Simulation summary

amorphous ZrO2 with a largely disordered HfPb overlayer, with 2 O/nm² at the interface | r2SCAN (remark: a learned potential made the glass) | Φ_m of the separated electrode: 4.018 eV | unrelaxed W_sep: 3.390 J m-2
amorphous HfO2 with a largely disordered AlHf overlayer, with 7 O/nm² at the interface | r2SCAN (remark: a learned potential made the glass) | Φ_m of the separated electrode: 3.927 eV
amorphous ZrO2 with a CoW overlayer | r2SCAN (remark: a learned potential made the glass) | Φ_m of the separated electrode: 4.431 eV | unrelaxed W_sep: 3.034 J m-2
crystalline HfN on amorphous HfO2 with 2 O/nm² between them | r2SCAN (remark: a learned potential made the glass) | Φ_m of the separated electrode: 4.877 eV | unrelaxed W_sep: 4.541 J m-2
amorphous Al2O3 with a Hf3Ta overlayer | r2SCAN (remark: a learned potential made the glass) | Φ_m of the separated electrode: 3.522 eV | unrelaxed W_sep: 3.676 J m-2
amorphous Al2O3 with a largely disordered CrMg overlayer, with 2 O/nm² at the interface | r2SCAN (remark: a learned potential made the glass) | Φ_m of the separated electrode: 3.546 eV | unrelaxed W_sep: 2.772 J m-2
amorphous Al2O3 with a Mn3W overlayer | r2SCAN (remark: a learned potential made the glass) | Φ_m of the separated electrode: 4.162 eV | unrelaxed W_sep: 2.464 J m-2
amorphous Al2O3 with a largely disordered Tl3Nb overlayer | r2SCAN (remark: a learned potential made the glass) | Φ_m of the separated electrode: 3.659 eV | unrelaxed W_sep: 0.656 J m-2
largely disordered LaPt on amorphous ZrO2 with 7 O/nm² between them | r2SCAN (remark: a learned potential made the glass) | Φ_m of the separated electrode: 3.242 eV
amorphous Al2O3 with a largely disordered Au3Cr overlayer, with 7 O/nm² at the interface | r2SCAN (remark: a learned potential made the glass) | Φ_m of the separated electrode: 5.588 eV
Sc3Hf on amorphous HfSiO4 | r2SCAN (remark: a learned potential made the glass) | Φ_m of the separated electrode: 3.032 eV | unrelaxed W_sep: 3.642 J m-2
amorphous HfO2 with a La overlayer | r2SCAN (remark: a learned potential made the glass) | Φ_m of the separated electrode: 2.749 eV
amorphous HfO2 with a Re3Zr overlayer | r2SCAN (remark: a learned potential made the glass) | Φ_m of the separated electrode: 3.550 eV | unrelaxed W_sep: 3.180 J m-2
CaIr on amorphous ZrO2 | r2SCAN (remark: a learned potential made the glass) | Φ_m of the separated electrode: 2.758 eV | unrelaxed W_sep: 3.014 J m-2
amorphous HfO2 with a crystalline Ta3MoN4 overlayer | r2SCAN (remark: a learned potential made the glass) | Φ_m of the separated electrode: 5.031 eV | unrelaxed W_sep: 1.308 J m-2
amorphous Al2O3 with a Ru3Ti overlayer | r2SCAN (remark: a learned potential made the glass) | Φ_m of the separated electrode: 3.960 eV | unrelaxed W_sep: 2.384 J m-2
amorphous ZrO2 with a crystalline AuTa overlayer, with 7 O/nm² at the interface | r2SCAN (remark: a learned potential made the glass) | Φ_m of the separated electrode: 5.423 eV | unrelaxed W_sep: 3.526 J m-2
amorphous ZrO2 with a LuSi3 overlayer | r2SCAN (remark: a learned potential made the glass) | Φ_m of the separated electrode: 3.643 eV | unrelaxed W_sep: 2.257 J m-2
amorphous Al2O3 with an Ir overlayer | r2SCAN (remark: a learned potential made the glass) | Φ_m of the separated electrode: 5.189 eV | unrelaxed W_sep: 1.412 J m-2
amorphous HfSiO4 with an OsZr overlayer | r2SCAN (remark: a learned potential made the glass) | Φ_m of the separated electrode: 3.134 eV | unrelaxed W_sep: 2.258 J m-2
amorphous Al2O3 with a crystalline MoRe overlayer, with 4.5 O/nm² at the interface | r2SCAN (remark: a learned potential made the glass) | Φ_m of the separated electrode: 5.163 eV | unrelaxed W_sep: 1.929 J m-2
ScTi on amorphous Al2O3 | r2SCAN (remark: a learned potential made the glass) | Φ_m of the separated electrode: 3.127 eV | unrelaxed W_sep: 4.586 J m-2
amorphous ZrO2 with a crystalline Mo3YC4 overlayer, with 2 O/nm² at the interface | r2SCAN (remark: a learned potential made the glass) | Φ_m of the separated electrode: 4.129 eV | unrelaxed W_sep: 3.437 J m-2
amorphous Al2O3 with a crystalline W3TaC4 overlayer, with 4.5 O/nm² at the interface | r2SCAN (remark: a learned potential made the glass) | Φ_m of the separated electrode: 5.205 eV